Relaxed structures from a DFT study of these cases:
- a layer of atomic H on the stepped Ru(10-15) surface; 9.9 H atoms/nm²
- subsurface interstitial H under the stepped Ru(10-15) surface
- inward diffusion of H at the stepped Ru(10-15) surface
- outward diffusion of H at the stepped Ru(10-15) surface
- the transition state for diffusion of H into the stepped Ru(10-15) surface

They can include metastable forms, forms that only their symmetry keeps from distorting, and reference structures, such as a clean host or a free molecule. Many lattices were held, and may come from another functional. Learned potentials proposed many of the starting structures, and made any amorphous part.

A slab (10 H and 78 Ru atoms), relaxed in rev-vdW-DF2 with the first 21 atoms held:
88
Lattice="12.5576 0 0 -0.8766 8.0795 0 0 0 23.3" pbc="T T F"
Ru 1.042 0.113 5.5
Ru 0.75 2.806 5.5
Ru 0.458 5.499 5.5
Ru 6.737 2.093 5.634
Ru 6.444 4.787 5.634
Ru 6.152 7.48 5.634
Ru 11.262 1.222 6.303
Ru 10.97 3.915 6.303
Ru 10.678 6.608 6.303
Ru 4.691 0.509 6.437
Ru 4.399 3.202 6.437
Ru 4.107 5.895 6.437
Ru 8.925 2.331 7.106
Ru 8.632 5.024 7.106
Ru 8.34 7.717 7.106
Ru 2.354 1.618 7.24
Ru 2.061 4.311 7.24
Ru 1.769 7.004 7.24
Ru 6.879 0.746 7.909
Ru 6.587 3.439 7.909
Ru 6.295 6.133 7.909
Ru 0.288 0.029 7.949
Ru -0.004 2.721 7.946
Ru -0.296 5.416 7.946
Ru 4.538 1.854 8.658
Ru 4.246 4.548 8.659
Ru 3.953 7.241 8.658
Ru 10.528 1.14 8.791
Ru 10.233 3.836 8.789
Ru 9.942 6.532 8.791
Ru 2.494 0.27 9.494
Ru 2.201 2.962 9.488
Ru 1.909 5.658 9.488
Ru 8.19 2.253 9.62
Ru 7.898 4.945 9.62
Ru 7.606 7.639 9.622
Ru 0.145 1.376 10.256
Ru -0.151 4.07 10.251
Ru -0.441 6.764 10.256
Ru 6.149 0.667 10.439
Ru 5.858 3.36 10.439
Ru 5.565 6.053 10.438
Ru 10.376 2.488 11.076
Ru 10.084 5.183 11.076
Ru 9.79 7.876 11.08
Ru 3.789 1.774 11.212
Ru 3.498 4.466 11.215
Ru 3.205 7.157 11.213
Ru 8.34 0.905 11.923
Ru 8.048 3.599 11.924
Ru 7.756 6.292 11.922
Ru 1.748 0.188 12.023
Ru 1.448 2.887 12.011
Ru 1.157 5.567 12.01
Ru 6.001 2.015 12.7
Ru 5.712 4.708 12.697
Ru 5.418 7.4 12.699
Ru 11.98 1.3 12.839
Ru 11.683 3.994 12.832
Ru 11.395 6.689 12.839
Ru 3.928 0.424 13.493
Ru 3.624 3.113 13.5
Ru 3.33 5.811 13.501
Ru 9.654 2.413 13.613
Ru 9.362 5.102 13.613
Ru 9.056 7.796 13.628
Ru 1.595 1.551 14.243
Ru 1.272 4.223 14.226
Ru 1.013 6.902 14.243
Ru 7.582 0.823 14.421
Ru 7.287 3.517 14.421
Ru 6.997 6.209 14.419
Ru 11.921 2.665 15.034
Ru 11.629 5.34 15.034
Ru 11.317 8.039 15.038
Ru 5.271 1.933 15.117
H 8.57 2.296 15.123
Ru 4.976 4.625 15.111
H 8.28 4.985 15.123
Ru 4.687 7.319 15.115
H 7.991 7.683 15.138
H 1.429 0.155 15.549
H 6.313 0.683 16.011
H 6.01 3.379 16.015
H 5.717 6.065 16.015
H 11.508 1.252 16.103
H 11.296 3.95 16.148
H 10.923 6.631 16.103

A slab (10 H and 78 Ru atoms), relaxed in rev-vdW-DF2 with the first 21 atoms held:
88
Lattice="12.5576 0 0 -0.8766 8.0795 0 0 0 23.3" pbc="T T F"
Ru 1.042 0.113 5.5
Ru 0.75 2.806 5.5
Ru 0.458 5.499 5.5
Ru 6.737 2.093 5.634
Ru 6.444 4.787 5.634
Ru 6.152 7.48 5.634
Ru 11.262 1.222 6.303
Ru 10.97 3.915 6.303
Ru 10.678 6.608 6.303
Ru 4.691 0.509 6.437
Ru 4.399 3.202 6.437
Ru 4.107 5.895 6.437
Ru 8.925 2.331 7.106
Ru 8.632 5.024 7.106
Ru 8.34 7.717 7.106
Ru 2.354 1.618 7.24
Ru 2.061 4.311 7.24
Ru 1.769 7.004 7.24
Ru 6.879 0.746 7.909
Ru 6.587 3.439 7.909
Ru 6.295 6.133 7.909
Ru 0.289 0.029 7.946
Ru -0.002 2.723 7.949
Ru -0.295 5.416 7.946
Ru 4.538 1.855 8.66
Ru 4.246 4.547 8.66
Ru 3.954 7.241 8.661
Ru 10.528 1.143 8.789
Ru 10.235 3.836 8.79
Ru 9.943 6.529 8.789
Ru 2.496 0.27 9.49
Ru 2.204 2.963 9.494
Ru 1.912 5.656 9.491
Ru 8.191 2.252 9.62
Ru 7.898 4.945 9.62
Ru 7.606 7.638 9.62
Ru 0.146 1.377 10.254
Ru -0.146 4.071 10.254
Ru -0.437 6.763 10.252
Ru 6.149 0.668 10.439
Ru 5.856 3.36 10.442
Ru 5.565 6.052 10.439
Ru 10.374 2.489 11.071
Ru 10.082 5.181 11.071
Ru 9.789 7.876 11.07
Ru 3.791 1.77 11.212
Ru 3.498 4.468 11.213
Ru 3.207 7.159 11.221
Ru 8.341 0.907 11.921
Ru 8.046 3.598 11.922
Ru 7.758 6.292 11.921
Ru 1.742 0.185 12.011
Ru 1.446 2.88 12.021
Ru 1.158 5.576 12.012
Ru 5.999 2.012 12.701
Ru 5.706 4.707 12.701
Ru 5.422 7.401 12.695
Ru 11.974 1.301 12.829
Ru 11.681 3.993 12.83
Ru 11.391 6.686 12.831
Ru 3.92 0.42 13.505
Ru 3.647 3.118 13.514
Ru 3.336 5.811 13.506
Ru 9.658 2.412 13.61
Ru 9.364 5.106 13.609
Ru 9.07 7.797 13.61
Ru 0.995 6.917 14.222
Ru 1.568 1.5 14.253
Ru 1.268 4.251 14.253
Ru 7.584 0.826 14.416
Ru 7.294 3.516 14.42
Ru 7.002 6.207 14.413
Ru 11.896 2.649 15.043
H 2.513 2.997 14.979
Ru 11.63 5.348 15.034
Ru 11.337 8.042 15.034
Ru 5.296 1.922 15.129
H 8.584 2.297 15.12
Ru 5.002 4.641 15.129
H 8.289 4.986 15.12
Ru 4.694 7.321 15.115
H 7.997 7.683 15.117
H 6.313 0.672 16.031
H 6.027 3.377 16.02
H 5.727 6.08 16.03
H 11.564 1.243 16.138
H 11.269 3.955 16.135
H 11.064 6.65 16.167

A slab (10 H and 78 Ru atoms), relaxed in rev-vdW-DF2 with the first 21 atoms held:
88
Lattice="12.5576 0 0 -0.8766 8.0795 0 0 0 23.3" pbc="T T F"
Ru 1.042 0.113 5.5
Ru 0.75 2.806 5.5
Ru 0.458 5.499 5.5
Ru 6.737 2.093 5.634
Ru 6.444 4.787 5.634
Ru 6.152 7.48 5.634
Ru 11.262 1.222 6.303
Ru 10.97 3.915 6.303
Ru 10.678 6.608 6.303
Ru 4.691 0.509 6.437
Ru 4.399 3.202 6.437
Ru 4.107 5.895 6.437
Ru 8.925 2.331 7.106
Ru 8.632 5.024 7.106
Ru 8.34 7.717 7.106
Ru 2.354 1.618 7.24
Ru 2.061 4.311 7.24
Ru 1.769 7.004 7.24
Ru 6.879 0.746 7.909
Ru 6.587 3.439 7.909
Ru 6.295 6.133 7.909
Ru 0.291 0.029 7.949
Ru 0 2.723 7.95
Ru -0.295 5.416 7.946
Ru 4.537 1.854 8.66
Ru 4.246 4.548 8.661
Ru 3.954 7.241 8.661
Ru 10.53 1.144 8.791
Ru 10.238 3.835 8.791
Ru 9.944 6.53 8.788
Ru 2.498 0.27 9.497
Ru 2.206 2.963 9.496
Ru 1.913 5.656 9.493
Ru 8.193 2.252 9.614
Ru 7.899 4.945 9.617
Ru 7.608 7.638 9.617
Ru 0.149 1.378 10.256
Ru -0.14 4.072 10.253
Ru -0.434 6.764 10.255
Ru 6.148 0.667 10.438
Ru 5.857 3.359 10.438
Ru 5.565 6.053 10.443
Ru 10.37 2.487 11.084
Ru 10.084 5.186 11.072
Ru 9.792 7.874 11.072
Ru 3.791 1.772 11.215
Ru 3.502 4.468 11.224
Ru 3.211 7.156 11.224
Ru 8.34 0.909 11.907
Ru 8.051 3.594 11.908
Ru 7.762 6.293 11.919
Ru 1.737 0.186 12.023
Ru 1.447 2.882 12.023
Ru 1.159 5.574 12.013
Ru 5.992 2.012 12.695
Ru 5.716 4.704 12.703
Ru 5.422 7.404 12.702
Ru 11.977 1.299 12.817
Ru 11.685 3.997 12.819
Ru 11.389 6.687 12.827
Ru 3.944 0.424 13.521
Ru 3.653 3.122 13.521
Ru 3.344 5.81 13.512
Ru 9.641 2.41 13.607
Ru 9.353 5.088 13.613
Ru 9.062 7.809 13.615
Ru 1.544 1.529 14.293
Ru 1.26 4.254 14.256
Ru 0.979 6.884 14.258
Ru 7.598 0.84 14.381
Ru 7.311 3.502 14.38
Ru 7.001 6.21 14.408
H 2.797 0.285 14.991
Ru 11.863 2.651 15.028
H 2.498 3.013 14.989
Ru 11.609 5.346 15.028
Ru 11.295 8.039 15.034
Ru 5.345 1.94 15.139
Ru 5.019 4.638 15.132
H 8.3 4.974 15.119
Ru 4.727 7.315 15.131
H 8.007 7.7 15.119
H 6.348 0.689 16.031
H 6.05 3.378 16.035
H 11.496 1.25 16.116
H 11.272 3.953 16.143
H 5.714 6.068 16.065
H 10.992 6.637 16.144

A slab (10 H and 78 Ru atoms), relaxed in rev-vdW-DF2 with the first 21 atoms held:
88
Lattice="12.5576 0 0 -0.8766 8.0795 0 0 0 23.3" pbc="T T F"
Ru 1.042 0.113 5.5
Ru 0.75 2.806 5.5
Ru 0.458 5.499 5.5
Ru 6.737 2.093 5.634
Ru 6.444 4.787 5.634
Ru 6.152 7.48 5.634
Ru 11.262 1.222 6.303
Ru 10.97 3.915 6.303
Ru 10.678 6.608 6.303
Ru 4.691 0.509 6.437
Ru 4.399 3.202 6.437
Ru 4.107 5.895 6.437
Ru 8.925 2.331 7.106
Ru 8.632 5.024 7.106
Ru 8.34 7.717 7.106
Ru 2.354 1.618 7.24
Ru 2.061 4.311 7.24
Ru 1.769 7.004 7.24
Ru 6.879 0.746 7.909
Ru 6.587 3.439 7.909
Ru 6.295 6.133 7.909
Ru 0.291 0.029 7.947
Ru -0.001 2.723 7.947
Ru -0.296 5.416 7.944
Ru 4.539 1.854 8.662
Ru 4.246 4.548 8.661
Ru 3.954 7.241 8.66
Ru 10.527 1.144 8.787
Ru 10.235 3.837 8.788
Ru 9.943 6.53 8.788
Ru 2.498 0.27 9.494
Ru 2.205 2.964 9.493
Ru 1.911 5.657 9.491
Ru 8.19 2.253 9.619
Ru 7.898 4.946 9.62
Ru 7.606 7.639 9.62
Ru 0.146 1.377 10.253
Ru -0.145 4.071 10.251
Ru -0.438 6.763 10.252
Ru 6.15 0.668 10.441
Ru 5.858 3.359 10.441
Ru 5.565 6.053 10.44
Ru 10.375 2.489 11.069
Ru 10.083 5.183 11.07
Ru 9.79 7.875 11.067
Ru 3.792 1.773 11.216
Ru 3.501 4.469 11.223
Ru 3.21 7.157 11.223
Ru 8.34 0.907 11.922
Ru 8.048 3.599 11.921
Ru 7.759 6.292 11.92
Ru 1.739 0.187 12.016
Ru 1.446 2.88 12.016
Ru 1.16 5.574 12.014
Ru 6.005 2.015 12.704
Ru 5.715 4.708 12.699
Ru 5.423 7.403 12.699
Ru 11.97 1.301 12.826
Ru 11.684 3.994 12.83
Ru 11.39 6.687 12.83
Ru 3.916 0.407 13.508
Ru 3.619 3.134 13.508
Ru 3.338 5.81 13.511
Ru 9.66 2.414 13.607
Ru 9.364 5.108 13.609
Ru 9.074 7.797 13.608
Ru 1.562 1.529 14.242
Ru 1.275 4.235 14.225
Ru 0.987 6.906 14.225
Ru 7.597 0.826 14.421
Ru 7.306 3.518 14.421
Ru 7.002 6.21 14.41
H 3.389 1.724 14.902
Ru 11.921 2.659 15.036
Ru 11.628 5.348 15.037
Ru 11.337 8.037 15.037
Ru 5.298 1.937 15.135
H 8.588 2.297 15.122
Ru 4.997 4.642 15.123
H 8.294 4.989 15.121
Ru 4.708 7.309 15.123
H 8.004 7.684 15.12
H 6.351 0.696 16.004
H 6.061 3.375 16.004
H 5.731 6.071 16.037
H 11.612 1.259 16.148
H 11.309 3.953 16.15
H 11.016 6.642 16.151

A slab (10 H and 78 Ru atoms), relaxed in rev-vdW-DF2 with the first 21 atoms held:
88
Lattice="12.5576 0 0 -0.8766 8.0795 0 0 0 23.3" pbc="T T F"
Ru 1.042 0.113 5.5
Ru 0.75 2.806 5.5
Ru 0.458 5.499 5.5
Ru 6.737 2.093 5.634
Ru 6.444 4.787 5.634
Ru 6.152 7.48 5.634
Ru 11.262 1.222 6.303
Ru 10.97 3.915 6.303
Ru 10.678 6.608 6.303
Ru 4.691 0.509 6.437
Ru 4.399 3.202 6.437
Ru 4.107 5.895 6.437
Ru 8.925 2.331 7.106
Ru 8.632 5.024 7.106
Ru 8.34 7.717 7.106
Ru 2.354 1.618 7.24
Ru 2.061 4.311 7.24
Ru 1.769 7.004 7.24
Ru 6.879 0.746 7.909
Ru 6.587 3.439 7.909
Ru 6.295 6.133 7.909
Ru 0.287 0.028 7.947
Ru -0.006 2.723 7.947
Ru -0.297 5.415 7.949
Ru 4.539 1.855 8.657
Ru 4.246 4.548 8.661
Ru 3.954 7.24 8.658
Ru 10.524 1.143 8.792
Ru 10.232 3.838 8.793
Ru 9.94 6.527 8.794
Ru 2.491 0.27 9.487
Ru 2.199 2.963 9.486
Ru 1.908 5.656 9.489
Ru 8.189 2.251 9.623
Ru 7.899 4.945 9.627
Ru 7.605 7.638 9.623
Ru 0.142 1.377 10.25
Ru -0.149 4.073 10.256
Ru -0.44 6.761 10.256
Ru 6.149 0.666 10.437
Ru 5.858 3.359 10.437
Ru 5.566 6.054 10.438
Ru 10.373 2.492 11.079
Ru 10.08 5.182 11.084
Ru 9.789 7.873 11.079
Ru 3.79 1.772 11.207
Ru 3.497 4.465 11.207
Ru 3.205 7.16 11.207
Ru 8.341 0.905 11.932
Ru 8.046 3.599 11.934
Ru 7.754 6.291 11.932
Ru 1.739 0.191 12.005
Ru 1.447 2.877 12.006
Ru 1.16 5.574 12.019
Ru 6 2.012 12.692
Ru 5.706 4.706 12.695
Ru 5.414 7.401 12.695
Ru 11.967 1.3 12.822
Ru 11.684 3.997 12.846
Ru 11.392 6.686 12.846
Ru 3.915 0.424 13.494
Ru 3.624 3.115 13.493
Ru 3.334 5.809 13.492
Ru 9.657 2.403 13.616
Ru 9.071 7.807 13.615
Ru 9.352 5.104 13.658
Ru 1.567 1.53 14.217
Ru 1.322 4.216 14.221
Ru 1.028 6.934 14.221
Ru 7.574 0.822 14.424
Ru 7.258 3.503 14.426
Ru 6.964 6.215 14.428
Ru 11.962 2.65 15.041
Ru 11.377 8.058 15.043
Ru 5.258 1.927 15.111
H 8.564 2.302 15.124
Ru 4.962 4.624 15.115
H 8.202 4.978 15.107
Ru 11.709 5.359 15.062
Ru 4.67 7.323 15.113
H 7.979 7.671 15.124
H 9.997 5.182 15.343
H 6.281 0.683 16.023
H 5.991 3.366 16.02
H 5.718 6.075 16.008
H 11.634 1.264 16.161
H 11.651 3.993 16.232
H 11.365 6.681 16.234

A slab (10 H and 78 Ru atoms), relaxed in rev-vdW-DF2 with the first 21 atoms held:
88
Lattice="12.5576 0 0 -0.8766 8.0795 0 0 0 23.3" pbc="T T F"
Ru 1.042 0.113 5.5
Ru 0.75 2.806 5.5
Ru 0.458 5.499 5.5
Ru 6.737 2.093 5.634
Ru 6.444 4.787 5.634
Ru 6.152 7.48 5.634
Ru 11.262 1.222 6.303
Ru 10.97 3.915 6.303
Ru 10.678 6.608 6.303
Ru 4.691 0.509 6.437
Ru 4.399 3.202 6.437
Ru 4.107 5.895 6.437
Ru 8.925 2.331 7.106
Ru 8.632 5.024 7.106
Ru 8.34 7.717 7.106
Ru 2.354 1.618 7.24
Ru 2.061 4.311 7.24
Ru 1.769 7.004 7.24
Ru 6.879 0.746 7.909
Ru 6.587 3.439 7.909
Ru 6.295 6.133 7.909
Ru 0.289 0.029 7.945
Ru -0.002 2.723 7.947
Ru -0.295 5.416 7.945
Ru 4.539 1.854 8.661
Ru 4.247 4.547 8.661
Ru 3.955 7.24 8.66
Ru 10.527 1.144 8.787
Ru 10.235 3.836 8.787
Ru 9.943 6.53 8.787
Ru 2.496 0.269 9.491
Ru 2.204 2.963 9.493
Ru 1.912 5.657 9.491
Ru 8.19 2.252 9.62
Ru 7.897 4.944 9.621
Ru 7.606 7.638 9.622
Ru -0.438 6.763 10.25
Ru 0.145 1.377 10.25
Ru -0.148 4.07 10.251
Ru 6.149 0.668 10.442
Ru 5.858 3.359 10.445
Ru 5.565 6.05 10.443
Ru 10.375 2.489 11.07
Ru 10.082 5.182 11.07
Ru 9.79 7.875 11.071
Ru 3.792 1.767 11.214
Ru 3.499 4.47 11.214
Ru 3.208 7.158 11.221
Ru 8.34 0.908 11.919
Ru 8.046 3.599 11.921
Ru 7.757 6.289 11.918
Ru 1.744 0.186 12.015
Ru 1.443 2.879 12.015
Ru 1.161 5.576 12.014
Ru 5.996 2.011 12.71
Ru 5.704 4.707 12.711
Ru 5.424 7.401 12.697
Ru 11.977 1.301 12.831
Ru 11.683 3.994 12.832
Ru 11.392 6.686 12.829
Ru 3.917 0.417 13.509
Ru 3.607 3.113 13.494
Ru 3.332 5.813 13.51
Ru 9.656 2.413 13.607
Ru 9.364 5.106 13.609
Ru 9.069 7.797 13.609
Ru 1.56 1.521 14.223
Ru 1.265 4.229 14.224
Ru 0.991 6.916 14.226
Ru 7.6 0.826 14.412
Ru 7.299 3.516 14.428
Ru 7.016 6.209 14.413
Ru 11.919 2.655 15.039
Ru 11.628 5.35 15.039
Ru 11.336 8.04 15.038
H 8.589 2.294 15.122
H 8.295 4.99 15.124
Ru 4.689 7.319 15.107
H 8.001 7.682 15.127
Ru 5.291 1.908 15.155
Ru 4.993 4.653 15.155
H 3.85 3.141 15.319
H 6.363 0.694 15.996
H 6.116 3.386 15.981
H 5.781 6.068 15.995
H 11.616 1.257 16.155
H 11.32 3.955 16.154
H 11.043 6.648 16.162

A slab (10 H and 78 Ru atoms), relaxed in rev-vdW-DF2 with the first 21 atoms held:
88
Lattice="12.5576 0 0 -0.8766 8.0795 0 0 0 23.3" pbc="T T F"
Ru 1.042 0.113 5.5
Ru 0.75 2.806 5.5
Ru 0.458 5.499 5.5
Ru 6.737 2.093 5.634
Ru 6.444 4.787 5.634
Ru 6.152 7.48 5.634
Ru 11.262 1.222 6.303
Ru 10.97 3.915 6.303
Ru 10.678 6.608 6.303
Ru 4.691 0.509 6.437
Ru 4.399 3.202 6.437
Ru 4.107 5.895 6.437
Ru 8.925 2.331 7.106
Ru 8.632 5.024 7.106
Ru 8.34 7.717 7.106
Ru 2.354 1.618 7.24
Ru 2.061 4.311 7.24
Ru 1.769 7.004 7.24
Ru 6.879 0.746 7.909
Ru 6.587 3.439 7.909
Ru 6.295 6.133 7.909
Ru 0.29 0.029 7.948
Ru -0.003 2.722 7.946
Ru -0.295 5.416 7.946
Ru 4.538 1.855 8.66
Ru 4.246 4.548 8.661
Ru 3.955 7.241 8.66
Ru 10.527 1.141 8.789
Ru 10.234 3.837 8.785
Ru 9.942 6.532 8.789
Ru 2.498 0.271 9.49
Ru 2.202 2.962 9.491
Ru 1.91 5.658 9.491
Ru 8.188 2.249 9.623
Ru 7.895 4.949 9.623
Ru 7.602 7.638 9.621
Ru -0.143 4.072 10.244
Ru 0.144 1.378 10.254
Ru -0.44 6.763 10.254
Ru 6.148 0.665 10.44
Ru 5.851 3.36 10.437
Ru 5.562 6.055 10.44
Ru 10.385 2.469 11.057
Ru 10.088 5.205 11.057
Ru 9.788 7.875 11.074
Ru 3.791 1.772 11.214
Ru 3.497 4.467 11.214
Ru 3.207 7.161 11.213
Ru 8.333 0.901 11.929
Ru 8.009 3.595 11.921
Ru 7.748 6.296 11.93
Ru 1.742 0.189 12.014
Ru 1.448 2.883 12.016
Ru 1.156 5.574 12.016
H 9.896 3.803 12.45
Ru 5.998 2.015 12.704
Ru 5.705 4.706 12.704
Ru 5.414 7.401 12.706
Ru 11.979 1.294 12.841
Ru 11.393 6.696 12.843
Ru 11.729 3.999 12.851
Ru 3.915 0.423 13.502
Ru 3.621 3.115 13.505
Ru 3.33 5.81 13.503
Ru 9.073 7.799 13.611
Ru 9.648 2.368 13.667
Ru 9.346 5.146 13.669
Ru 1.585 1.531 14.228
Ru 1.306 4.227 14.24
Ru 1.001 6.92 14.228
Ru 7.575 0.824 14.426
Ru 7.268 3.514 14.44
Ru 6.991 6.208 14.425
Ru 5.261 1.928 15.118
Ru 11.946 2.649 15.051
Ru 4.968 4.63 15.119
Ru 11.652 5.361 15.051
Ru 4.674 7.317 15.121
H 7.985 7.681 15.118
Ru 11.358 8.046 15.05
H 8.573 2.296 15.153
H 8.282 4.985 15.154
H 6.285 0.676 16.027
H 6.008 3.375 16.016
H 5.696 6.071 16.029
H 11.643 1.263 16.175
H 11.359 3.957 16.163
H 11.059 6.651 16.175

A slab (10 H and 78 Ru atoms), relaxed in rev-vdW-DF2 with the first 21 atoms held:
88
Lattice="12.5576 0 0 -0.8766 8.0795 0 0 0 23.3" pbc="T T F"
Ru 1.042 0.113 5.5
Ru 0.75 2.806 5.5
Ru 0.458 5.499 5.5
Ru 6.737 2.093 5.634
Ru 6.444 4.787 5.634
Ru 6.152 7.48 5.634
Ru 11.262 1.222 6.303
Ru 10.97 3.915 6.303
Ru 10.678 6.608 6.303
Ru 4.691 0.509 6.437
Ru 4.399 3.202 6.437
Ru 4.107 5.895 6.437
Ru 8.925 2.331 7.106
Ru 8.632 5.024 7.106
Ru 8.34 7.717 7.106
Ru 2.354 1.618 7.24
Ru 2.061 4.311 7.24
Ru 1.769 7.004 7.24
Ru 6.879 0.746 7.909
Ru 6.587 3.439 7.909
Ru 6.295 6.133 7.909
Ru 0.289 0.029 7.947
Ru -0.004 2.723 7.948
Ru -0.296 5.415 7.948
Ru 4.539 1.854 8.656
Ru 4.245 4.55 8.66
Ru 3.953 7.238 8.66
Ru 10.528 1.141 8.794
Ru 10.236 3.838 8.794
Ru 9.939 6.529 8.795
Ru 2.493 0.268 9.488
Ru 2.202 2.964 9.487
Ru 1.909 5.657 9.49
Ru 8.192 2.252 9.622
Ru 7.904 4.94 9.622
Ru 7.611 7.644 9.622
Ru 0.145 1.377 10.255
Ru -0.146 4.069 10.254
Ru -0.442 6.762 10.256
Ru 6.142 0.667 10.437
Ru 5.851 3.357 10.436
Ru 5.556 6.051 10.442
Ru 10.373 2.488 11.076
Ru 10.084 5.179 11.087
Ru 9.793 7.878 11.087
Ru 3.791 1.771 11.203
Ru 3.5 4.466 11.211
Ru 3.208 7.158 11.211
Ru 8.328 0.903 11.928
Ru 8.035 3.596 11.927
Ru 7.733 6.288 11.871
Ru 1.741 0.186 12.01
Ru 1.459 2.881 12.007
Ru 1.159 5.573 12.016
Ru 5.993 2.011 12.679
Ru 5.702 4.709 12.701
Ru 5.41 7.394 12.701
Ru 11.992 1.299 12.839
Ru 11.699 3.997 12.839
Ru 11.398 6.687 12.848
Ru 3.92 0.422 13.487
Ru 3.631 3.115 13.489
Ru 3.335 5.808 13.497
Ru 9.657 2.411 13.613
H 8.323 6.352 13.578
Ru 9.435 5.006 13.656
Ru 9.122 7.905 13.653
Ru 1.6 1.535 14.219
Ru 1.305 4.22 14.225
Ru 1.016 6.919 14.226
Ru 7.565 0.824 14.407
Ru 7.275 3.509 14.407
Ru 6.878 6.194 14.562
Ru 11.957 2.658 15.047
Ru 5.251 1.929 15.13
H 8.54 2.289 15.126
Ru 4.941 4.588 15.134
H 8.23 4.946 15.146
Ru 11.678 5.347 15.054
Ru 4.642 7.345 15.134
H 7.931 7.707 15.144
Ru 11.383 8.053 15.055
H 5.715 6.067 16.045
H 11.703 1.271 16.188
H 11.412 3.961 16.187
H 11.13 6.656 16.184
H 5.795 0.655 16.277
H 5.521 3.289 16.273

A slab (10 H and 78 Ru atoms), relaxed in rev-vdW-DF2 with the first 21 atoms held:
88
Lattice="12.5576 0 0 -0.8766 8.0795 0 0 0 23.3" pbc="T T F"
Ru 1.042 0.113 5.5
Ru 0.75 2.806 5.5
Ru 0.458 5.499 5.5
Ru 6.737 2.093 5.634
Ru 6.444 4.787 5.634
Ru 6.152 7.48 5.634
Ru 11.262 1.222 6.303
Ru 10.97 3.915 6.303
Ru 10.678 6.608 6.303
Ru 4.691 0.509 6.437
Ru 4.399 3.202 6.437
Ru 4.107 5.895 6.437
Ru 8.925 2.331 7.106
Ru 8.632 5.024 7.106
Ru 8.34 7.717 7.106
Ru 2.354 1.618 7.24
Ru 2.061 4.311 7.24
Ru 1.769 7.004 7.24
Ru 6.879 0.746 7.909
Ru 6.587 3.439 7.909
Ru 6.295 6.133 7.909
Ru 0.289 0.027 7.948
Ru -0.005 2.726 7.948
Ru -0.293 5.416 7.948
Ru 4.547 1.856 8.654
Ru 4.248 4.549 8.666
Ru 3.956 7.24 8.666
Ru 10.526 1.142 8.788
Ru 10.235 3.838 8.788
Ru 9.942 6.53 8.788
Ru 2.49 0.257 9.485
Ru 2.193 2.975 9.486
Ru 1.916 5.657 9.494
Ru 8.189 2.252 9.622
Ru 7.898 4.945 9.621
Ru 7.607 7.638 9.621
Ru 0.14 1.377 10.248
Ru -0.148 4.071 10.253
Ru -0.439 6.762 10.252
Ru 6.154 0.665 10.44
Ru 5.862 3.362 10.439
Ru 5.564 6.053 10.451
Ru 3.759 1.77 11.146
Ru 10.377 2.489 11.067
Ru 10.085 5.186 11.072
Ru 9.793 7.873 11.071
Ru 3.497 4.463 11.231
Ru 3.205 7.161 11.231
Ru 8.348 0.898 11.929
Ru 8.054 3.607 11.93
Ru 7.755 6.292 11.921
Ru 1.735 0.186 12.012
Ru 1.442 2.88 12.014
Ru 1.162 5.574 12.024
Ru 6.092 2.023 12.704
Ru 5.717 4.703 12.718
Ru 5.425 7.405 12.718
Ru 11.975 1.3 12.829
H 4.327 1.83 12.803
Ru 11.678 3.995 12.832
Ru 11.39 6.686 12.831
Ru 3.357 5.812 13.515
Ru 3.882 0.332 13.606
Ru 9.663 2.412 13.611
Ru 3.571 3.2 13.604
Ru 9.369 5.107 13.613
Ru 9.08 7.798 13.612
Ru 1.567 1.529 14.227
Ru 1.269 4.225 14.234
Ru 0.976 6.912 14.235
Ru 7.613 0.82 14.432
Ru 7.319 3.525 14.431
Ru 7.02 6.211 14.439
Ru 11.917 2.657 15.042
Ru 11.618 5.348 15.047
Ru 11.333 8.04 15.042
Ru 5.295 1.936 15.134
H 8.607 2.298 15.129
Ru 5.006 4.635 15.147
H 8.309 5.009 15.14
Ru 4.715 7.317 15.147
H 8.021 7.664 15.137
H 6.305 0.711 16.044
H 6.013 3.347 16.048
H 5.828 6.081 16.012
H 11.617 1.261 16.161
H 11.347 3.949 16.173
H 11.047 6.655 16.171
